formula & system & theory & length of the newly formed Ta–Si bond in the product [Å] \\
\hline
dimerized silicon (100)-(2×1) with one Si–H bond per dimer atom & reaction Si-H* + TaF5 → Si-TaF4* + HF (ligand exchange on a hydrogen-ended surface), periodic cell with a 1.18 nm² cross section & r2SCAN+rVV10 & 2.59 \\